DFT results

HSE06 predicts that W2Mo2Ru3Pt [Cmm2, orthorhombic] (remark: doubtful: it includes the strain energy of another functional's geometry) has a ΔEf of -0.04 eV/atom.